## KLiTe (space group P-6m2)
PBEsol results
directionally averaged long-wavelength refractive index: 2.094
birefringence Δn (ne − no): -0.072

## TiSi4C5 (space group I-4)
PBEsol results
directionally averaged long-wavelength refractive index: 3.143

## PbCaF4 (space group P4/mmm)
PBEsol results
directionally averaged long-wavelength refractive index: 1.701
birefringence Δn (ne − no): -0.017

## Mg3PCl3 (space group Pm-3m)
PBEsol results
directionally averaged long-wavelength refractive index: 2.139
birefringence Δn (ne − no): 0.000

## ScAsO3 (space group R3m)
PBEsol results
directionally averaged long-wavelength refractive index: 2.021
birefringence Δn (ne − no): -0.137

## MgCd2ZnS4 (space group P-42m)
PBEsol results
directionally averaged long-wavelength refractive index: 2.374

## alpha-GaN
r²SCAN results
directionally averaged long-wavelength refractive index: 2.330
birefringence Δn (ne − no): 0.032
expt.: refractive index = 2.33

## KAg3Se2 (space group P-3m1)
PBEsol results
directionally averaged long-wavelength refractive index: 2.458

## NaGeP (space group R3m)
PBEsol results
directionally averaged long-wavelength refractive index: 3.258

## ScSi2TaO8 (space group I-4m2)
PBEsol results
directionally averaged long-wavelength refractive index: 2.092
birefringence Δn (ne − no): 0.063

## Ca2AgO6I (space group R3), uniaxial strain ∥ [1-100]: +4.5%
r²SCAN results
directionally averaged long-wavelength refractive index: 1.948

## ordered SrS0.5Se0.5 (space group P4/mmm)
PBEsol results
directionally averaged long-wavelength refractive index: 2.263
birefringence Δn (ne − no): -0.003

## CsRbLa2O4 (space group P-6m2)
PBEsol results
directionally averaged long-wavelength refractive index: 2.012
birefringence Δn (ne − no): -0.119

## Y2S2Te (space group P-3m1)
PBEsol results
directionally averaged long-wavelength refractive index: 2.871

## Li2BaTe2 (space group P-3m1)
PBEsol results
directionally averaged long-wavelength refractive index: 2.414
birefringence Δn (ne − no): 0.003

## KLuO2 (space group R3m)
PBEsol results
directionally averaged long-wavelength refractive index: 1.929
birefringence Δn (ne − no): -0.145